Simulation summary

## monoclinic As6 Be1 Si3 Zn2 (C2)
DD-RSH-CAM with spin-orbit coupling results
theoretical Eg^dir − Eg (DD-RSH-CAM): 0.01 eV

## monoclinic ordered Hg0.75Zn0.25F (P2_1/c)
DD-RSH-CAM with spin-orbit coupling results
theoretical Eg^dir − Eg (DD-RSH-CAM): 0.39 eV